DFT results

Formula & Space group & Case & Theory & Result \\
\hline
PtFe6Ge & P4/mmm & -2.4% [001] uniaxial strain & revPBE & magnetic moment 1.83 μ_B/atom \\
VTaN & P4/nmm & - & GGA-PBEsol & lowest ω_opt(Γ) (< 0 if imaginary) 108.9 cm⁻¹ \\